First-principles data

GeHfRu2 [Fm-3m] by HSE06 → computed least direct gap 0.58 eV
Si6SrY2 [I4_1/amd] by r2SCAN → density 3.92 g/cm³, energy above competing phases 67 meV/atom, cohesive energy 4.73 eV/atom, states at Fermi level 0.36 per eV per atom
ZrI2Br [Amm2] by HSE06 → computed band gap 1.1 eV
F8HgLu2 [Cm] by HSE06 → computed least direct gap 5.53 eV, computed band gap with spin-orbit coupling 5.25 eV, density 8.29 g/cm³, energy above competing phases 47 meV/atom
As5NdSn4 [R-3m] by r2SCAN (remark: 4f moments left out) → magnetic moment 0.0 μB/atom
F18Li3Ni4 [R3] by r²SCAN+U → formation energy -2.0 eV/atom
Be3F9KMg [R3] by r2SCAN → formation energy -3.5 eV/atom
Be4MoNb [P-3m1] by r2SCAN → density 5.68 g/cm³, energy above competing phases 9 meV/atom, cohesive energy 4.82 eV/atom, states at Fermi level 0.35 per eV per atom
CuLaPt [P6_3/mmc] by r2SCAN → energy above competing phases 36 meV/atom, states at Fermi level 0.59 per eV per atom
BaHgO2 [R-3m] by HSE06 with spin-orbit coupling → excess of the least direct gap over the band gap by HSE06 with spin-orbit coupling 0.00 eV, narrowing of HSE06's band gap by spin-orbit coupling 0.08 eV
Cl2Cs2F2Zn [Pnma] by r²SCAN+rVV10 → volume 27 Å³/atom
CdF6Pb2 [P-62m] by PBE0 → magnetic moment 0.0 μB/atom
Heusler InPd2Ti by PBE → density 9.27 g/cm³, cohesive energy 4.32 eV/atom, states at Fermi level 0.92 per eV per atom
AgTe2Y [P-42_1m] by r²SCAN+rVV10 → density 6.39 g/cm³, energy above competing phases 2 meV/atom, cohesive energy 4.20 eV/atom [measured: density = 6.45 g/cm³ (tetragonal, AgGdTe2 type, X-ray)]
C2Li2O4 [P-1] by r2SCAN → volume 10 Å³/atom
LuO6Pb2Ta [C2/c] by HSE06 → computed band gap 3.7 eV
Na4S4Sn [P-42_1c] by r²SCANh → volume 24 Å³/atom
Sr2Cu(OH)6 [P21/c] by r2SCAN → largest altermagnetic splitting 0.09 eV, mean altermagnetic splitting 0.014 eV, lead of the best altermagnetic order over the best other 0.0 meV per magnetic atom
NiHg2 [P4/mmm] by r2SCAN → shear modulus 33 GPa, Young's modulus 88 GPa
TaCrReB6 [P3m1], no spin by r2SCAN → volume 9 Å³/atom
MgMn2O8Rh3 [R-3m] by r2SCAN → magnetic moment 0.0 μB/atom
Au5K3Pb [Imma] by r2SCAN → computed band gap 0.0 eV
BSe3Tl [Cc] by PET-OMAD, harmonic (on a structure that the potential relaxed and DFT didn't) → lowest optical phonon at Γ (negative if imaginary) by a learned potential 29 cm⁻¹, highest phonon at Γ without the LO shift by a learned potential 656 cm⁻¹, lowest phonon among the waves that double the cell (negative if imaginary) by a learned potential 15 cm⁻¹, most imaginary phonon (negative, or 0 if there is none) by a learned potential 0 cm⁻¹, top of the phonon spectrum by a learned potential 656 cm⁻¹, mean phonon frequency by a learned potential 208 cm⁻¹
Mg2Cr3MoO8 [R-3m] by r2SCAN → largest atomic moment 2.40 μB, magnetisation 0.47 T, lead of parallel spins over the best other order -116.7 meV per magnetic atom